RuCu in P4/nmm by r2SCAN => ΔE$_f$ 0.16 eV per atom